Calculated properties

CsGeORbSSe [C2/m, no. 12]
functional: r2SCAN+rVV10
energy above the ground-state hull: 21 meV/atom
cohesion energy: 3.78 eV per atom
mass per unit volume: 3.76 g/cm3